Calculations on Cr3Nb2WN6 (Cmmm, #65) with DFT-PBEsol yield a volume of 10 Å³/atom.